Simulation summary

Crystal, Space group, Case, Functional, Remark, Formation energy [eV]
monoclinic Hf2Ta3VC6, C2/m, "neutral B in an interstitial position, vs. pure elements, 36 atoms/cell", PET-OMAD-S (machine-learned potential), -, 2.4
rhombohedral YZr2Cu9, R-3m, "neutral Zr-on-Cu antisite defect (site 1 of 3), vs. pure elements, 36 atoms/cell", GGA-PBEsol, -, 0.9
monoclinic Zn4SnGeO8, C2/m, "neutral Ge-on-Zn antisite defect (4-fold site), vs. pure elements, 28 atoms/cell", DFT-LDA, doubtful: it includes the strain energy of another functional's geometry, 2.1
monoclinic YNiAl4, P21/m, "neutral vacant Ni site, vs. pure elements, 24 atoms/cell", optB88-vdW, doubtful: it includes the strain energy of another functional's geometry, 1.9
trigonal Ga3Al3AsSb5, P3m1, "neutral Ga-on-Al antisite defect (site 3 of 3), vs. pure elements, 36 atoms/cell", GGA-PBEsol, -, 0.2
tetragonal Li2HgSiSe4, I-42m, "neutral vacant Li site, vs. pure elements, 32 atoms/cell", DFT-LDA, doubtful: it includes the strain energy of another functional's geometry, 3.2
tetragonal Ba2TaRuO6, P4/mmm, "neutral vacant O site (next to 1 Ru and 1 Ta), vs. pure elements, 30 atoms/cell", SevenNet-0 (machine-learned potential), -, 4.8
IrCuAl6, P4/mmm, "neutral Ir vacancy, 32-atom cell, from the pure elements", r2SCAN+rVV10, -, 2.4
GaBNP, -, "neutral N vacancy in a sheet, 32-atom cell, from the pure elements", HSE, doubtful: it includes the strain energy of another functional's geometry, 3.6
Mo3ReS4Se4, Pmm2, "neutral Se-on-Mo antisite (site 3 of 3), 24-atom cell, from the pure elements", MACE-MPA-0 (machine-learned potential), doubtful: it includes the strain energy of another functional's geometry, 5.1
Ta2Te3, -, "neutral vacant Te site (site 3 of 3) in a sheet, 30-atom simulation cell, Ta-rich chemical potentials", GGA-PBEsol, -, 2.3
monoclinic Cd3ZnSSe3, Pm, "neutral vacant Zn site, vs. pure elements, 32 atoms/cell", r²SCAN, -, 3.8
orthorhombic LaNi3Cu, Imma, "neutral vacant Ni site (8-fold site), vs. pure elements, 30 atoms/cell", GGA-PBEsol, -, 0.8
trigonal Na2LiRhH6, P-3m1, "neutral native Li interstitial, vs. pure elements, 60 atoms/cell", r2SCAN+D3(BJ)-ATM, -, 0.4
orthorhombic InGa2As3, Pmm2, "neutral vacant Ga site (site 2 of 3), vs. pure elements, 24 atoms/cell", r²SCAN, doubtful, 3.5
beta-LiSn, -, "neutral vacant Sn site (site 2 of 2), 24-atom simulation cell, Li-rich chemical potentials", r²SCAN, -, 0.0
monoclinic K2SrZn2S4, C2/m, "neutral native Sr interstitial, vs. pure elements, 27 atoms/cell", r2SCAN+rVV10, -, 0.6
TaNb2Mo2Si10, Fmmm, "neutral Nb-on-Mo antisite, 45-atom cell, from the pure elements", HSE, doubtful: it includes the strain energy of another functional's geometry, -0.1
monoclinic Mn2Fe5Ni3, P2/m, "neutral vacant Ni site (next to 8 Fe and 4 Ni), vs. pure elements, 40 atoms/cell", r²SCAN, -, 2.0
rhombohedral V5Al2C3, R-3m, "neutral vacant C site (site 1 of 2), vs. pure elements, 40 atoms/cell", r²SCAN, -, 2.7
tetragonal BaSr3S4, P4/mmm, "neutral vacant Sr site (site 2 of 2), vs. pure elements, 32 atoms/cell", MACE-MPA-0+D3(BJ) (machine-learned potential), -, 5.5
MgHgSe2, P21/m, "neutral H interstitial, 32-atom cell, from the pure elements", r²SCAN, -, 1.6
tetragonal Zr4NiCu, I422, "neutral vacant Ni site, vs. pure elements, 24 atoms/cell", GGA-PBEsol, -, 1.9
Ta2W3S5Se5, Cm, "neutral W interstitial, 30-atom cell, from the pure elements", optB88-vdW, doubtful: it includes the strain energy of another functional's geometry, 1.7